{"formula": "HfZr2C2", "sg": "#15", "xc": "Eliashberg theory (on r²SCAN's linear response, with PBEsol's spin-orbit correction)", "r2SCAN electronic specific heat coefficient γ, including any spin-orbit correction [mJ/(mol K²)]": 7.93, "T_c (anisotropic Eliashberg, r2SCAN, any SOC correction included) [K]": 0.6, "λ_e-ph": 0.38, "T_c (isotropic Migdal–Eliashberg) [K]": 0.3, "intrinsic London penetration depth [nm]": 63, "clean-limit coherence length (r2SCAN, with any SOC correction) [nm]": 1211}